First-principles data

Calculations on the reaction Sc* + 3 F* + 2 CO(g) → Sc vacancy + ScF3(CO)2(g) at a top Sc atom (originally bonded to 6 F) on ScF3(100) surface at a six-coordinate site (1.62 nm^2 surface supercell) with rev-vdW-DF2//r2SCAN+rVV10 (remark: not checked against measurements; includes a rearrangement of the surface; the vacancy's form may be peculiar to r2SCAN+rVV10) yield a ΔE_overall per atom removed of 3.31 eV. With PBEsol on r2SCAN+rVV10 geometries, we obtain for WZ Zn0.67Mg0.33O(0001) between (0001)-oriented titanium plates with no voltage across them (t = 8 cation layers, cation-ordered alloy (minority species in zigzag chains), Ti (hcp) strained to lattice-match the film, monodomain state) (remark: not checked against measurements; an electrode reconstructed; an interface reacted; a band edge is near the Fermi level in r2SCAN+rVV10, so carriers may spill into the film) an out-of-plane E-field in the film (negative if depolarizing) of 1.1 MV/cm.